| formula | space group | method | result |
|---|---|---|---|
| Fe6AlSi | P4/mmm | r2SCAN with spin–orbit coupling | magnetic anisotropy constant 0.14 MJ/m³; magnetic anisotropy energy 0.014 meV per magnetic atom; magnetic anisotropy field 0.20 T; magnetic hardness parameter 0.24; bound on the energy product 251 kJ/m³ |
| Sc5Co4Zn | P4/mmm | r2SCAN with spin–orbit coupling | magnetic anisotropy constant -0.037 MJ/m³; magnetic anisotropy energy -0.0094 meV per magnetic atom |
| CrMn | Imma | r2SCAN with spin–orbit coupling | magnetic anisotropy constant 0.23 MJ/m³; magnetic anisotropy energy 0.021 meV per magnetic atom |
| V2Ni3Rh3 | Pmmm | r2SCAN with spin–orbit coupling | magnetic anisotropy constant 0.070 MJ/m³; magnetic anisotropy energy 0.0086 meV per magnetic atom |
| SrSnIrO6 | P-31c | r2SCAN with spin–orbit coupling | magnetic anisotropy constant 9.89 MJ/m³; magnetic anisotropy energy 8.1 meV per magnetic atom |
| NaMn2GaSe4 | Pmn2_1 | r2SCAN with spin–orbit coupling | magnetic anisotropy constant 0.0049 MJ/m³; magnetic anisotropy energy 0.0031 meV per magnetic atom |
| Sc2MnCo2 | Immm | r2SCAN with spin–orbit coupling | magnetic anisotropy constant 0.093 MJ/m³; magnetic anisotropy energy 0.015 meV per magnetic atom; magnetic anisotropy field 0.38 T; magnetic hardness parameter 0.56; bound on the energy product 73 kJ/m³ |
| VPtGe | P2_1/m | r2SCAN with spin–orbit coupling | magnetic anisotropy constant 0.21 MJ/m³; magnetic anisotropy energy 0.059 meV per magnetic atom |